Simulation summary

germanium oxide (space group No. 82), N at the O position (N_{O}) (site 2 of 2), on 1 of 24 sublattice sites by PBEsol => net spin magnetisation per cell 1 μ_B, maximum site-projected spin moment 0.664 μ_B
MgAlGaSnAs4 (space group No. 82) by HSE06 => compression modulus 64 GPa
Rb2TlInI4 (space group No. 10), Te at the I position (Te_{I}) (next to 2 In, 3 Rb and 1 Tl), on 1 of 16 sublattice sites by HSE06 => substitution energy E_sub 1.87 eV
MgZn3SeTe3 (space group R3m), neutral Se-on-Te antisite (site 3 of 3), 32-atom cell by r2SCAN => average displacement of first-nearest-neighbor atoms away from the defect site -0.125 Å, largest displacement magnitude among host-lattice atoms 0.177 Å